Computed values

Task: estimate the Stillinger-Weber (force field) result for orthorhombic CdZn3SeTe3 (Amm2, no. 38).
Answer: G_Hill 26.09 GPa, Young's modulus E in the Hill approximation 68.85 GPa, Poisson's ratio (Voigt–Reuss–Hill average) 0.320, polycrystalline longitudinal sound velocity 4.162 km/s, isotropic aggregate VS 2.143 km/s and elastic-constant Debye temperature TD 234.9 K

Task: estimate the SevenNet-l3i5 (machine-learned potential) result for tetragonal Nb2Ni (P4/nmm, no. 129).
Answer: G_Hill 46.09 GPa, Young's modulus E in the Hill approximation 129.3 GPa, elastic stiffness c11 266.0 GPa, elastic stiffness c12 198.4 GPa, elastic stiffness c13 193.1 GPa and elastic stiffness c33 295.4 GPa

Q: What does PBEsol give for hexagonal RbLiCrO4 (P6_3, no. 173)?
A: The G_Hill is 15.27 GPa, the Young's modulus E in the Hill approximation is 39.11 GPa, the elastic stiffness c11 is 43.71 GPa, the elastic stiffness c12 is 19.82 GPa and the elastic stiffness c13 is 20.36 GPa.

Task: estimate the MACE-MPA-0 (machine-learned potential) result for rhombohedral BiTl2FeO6 (R3, no. 146) (remark: not the ground state).
Answer: G_Hill 31.91 GPa, Young's modulus E in the Hill approximation 87.46 GPa, elastic stiffness c11 186.9 GPa, elastic stiffness c12 114.3 GPa, elastic stiffness c13 85.13 GPa and elastic stiffness c33 117.8 GPa